amorphous Si3N4 surface with 4.3 NH2 nm⁻² and 4.3 NH nm⁻², reaction tBuCOOH → O2CtBu* + H* (by O-H scission, opening one of the surface's Si-N bonds; tBuCOOH = pivalic acid), 1.16 nm² slab cell, gas phase at 10 Pa | transition-state theory on HSE06-D3(BJ)//r2SCAN+rVV10 (remark: r2SCAN+rVV10 missed its lab check on sticking probabilities; its edge-sharing tetrahedra may be unusually reactive; one patch of a glass that a learned potential made; the slab has a lower form) | Arrhenius activation energy of the reaction from the adsorbed state at 250 °C: 0.51 eV | log k (base 10, k in s⁻¹) for the surface reaction from the adsorbed state at 250 °C: 7.4 | log10 of the reverse rate constant in s⁻¹ at 250 °C: 5.4 | log10(r_fwd / s⁻¹) per site at 250 °C, reverse reaction neglected: 3.7
amorphous SiO2 with 4.1 OH per nm², reaction O-H* + Si(NCO)4 → O-Si(NCO)3* + HNCO, 1.45 nm² cell, gas at 10 Pa | transition-state theory on optB88-vdW//r2SCAN+rVV10 (remark: r2SCAN+rVV10 missed its lab check on sticking probabilities; one patch of a glass that a learned potential made; the adsorbed and transition states count from slightly different forms of the surface; the slab has a lower form) | Arrhenius activation energy of the reaction from the adsorbed state at 250 °C: 1.34 eV | log k (base 10, k in s⁻¹) for the surface reaction from the adsorbed state at 250 °C: -0.8